Simulation summary

When the (110) surface of TiIn in Pmma (10.2 Å film) is calculated with DFT (LDA), the electronic density of states near the Fermi level (within about 0.2 eV) is 1.149 states/eV per atom.
We ran DFT-PBEsol on the V_Co (q = 0) defect in AuCo2S4 in I4_1/amd, No. 141 (28-atom supercell, referenced to the pure elements) and found that its energy of formation is 3.18 eV.